First-principles data

harmonic transition-state theory on rev-vdW-DF2 run on reaction Ir(cod)(Cp)* → Ir(cyclo[CCH2CH2CHCHCH2CH2CH])(Cp)* + H* on Ir(111) precovered with 7.4 O per nm², 1.61 nm² cell, cod: 1,5-cyclooctadiene (remark: this method missed its lab check on clean surfaces' barriers; the barrier may be too high, as the path starts above the reactants' lowest state; any barrier to entering the layer is left out; may be too fast, as any rise to the separated fragments isn't counted) finished: log10(reaction probability per collision from the gas) at 300 °C, site blocking by the layer ignored = -3.0
harmonic transition-state theory on rev-vdW-DF2 run on step SiH₂I₂* → SiH₂I* + I* on O-precovered CsCl-type RuSi(110) (Ru/Si termination, 12.3 O nm⁻²), surface cell area 0.97 nm² (remark: this method missed its lab check on clean surfaces' barriers; the layer has a lower arrangement that the search missed; the surface itself rearranges; counts from the reactant's rearranged layer; the search may have missed a lower arrangement of the layer; may include a further rebuilding of the surface) finished: log10(reaction probability per collision from the gas) at 300 °C, site blocking by the layer ignored = -11.4